With SCAN, we obtain for ordered In0.5Al0.5 (#166) (under 8 GPa) a N(E) within ~0.2 eV of E_F of 0.383 states/eV per atom and an average band velocity magnitude at E_F of 15.07 10⁵ m/s. Calculations on Ag2Cu2Al (R3m) (+1.6% biaxial strain in the (0001) plane, other dimensions held) with EAM (force field) yield an elastic strain energy of 5.997 meV atom⁻¹ and a mean in-plane stress (negative in compression) of 3.778 GPa. With PBE+D3(BJ), we obtain for Bi3SbTe6 (#160) (+1% biaxial (001) strain at constant perpendicular cell length) an average nearest-neighbour interatomic distance of 3.096 angstrom, a shortest bond length from Sb to its first coordination sphere of 3.032 angstrom and a maximum distance from Sb to its first-shell neighbors of 3.180 angstrom. With PBEsol, we obtain for TiHfSr2O6 (#123) (-1.5% (001) biaxial strain) a lattice constant a of 5.559 angstrom, a lattice parameter c of 4.054 angstrom, a D_calc of 6.595 g/cm^3, an average nearest-neighbour interatomic distance of 2.117 angstrom, a shortest bond length from Sr to its first coordination sphere of 2.779 angstrom and a maximum distance from Sr to its first-shell neighbors of 2.824 angstrom.